Calculated properties

[rev-vdW-DF2] NbMoSeSTe2 (No. 156): theoretical E_gap = 0.00 eV
[PW91] anatase HfO2, -2% (001) biaxial strain: theoretical E_gap = 4.75 eV; vs measured: unstrained HfO2 (monoclinic, P21/c): band gap 5.7 eV
[r2SCAN+D3(BJ)] Al2NP (P-6m2): theoretical E_gap = 0.76 eV
[HSE06] Al4PAs3 (No. 38), -2.4% equibiaxial strain in (001), other strain components zero: theoretical E_gap = 1.88 eV